r2SCAN predicts that AlInGa2Sb4 (P222) (1 + 1 superlattice) has an average volume per atom of 25 Å3/atom.
PBE+D3(BJ) predicts that a sheet of ZrS2 (two layers, parallel, S over a deeper S) has a binding energy per unit area between the two layers of 0.389 J/m^2.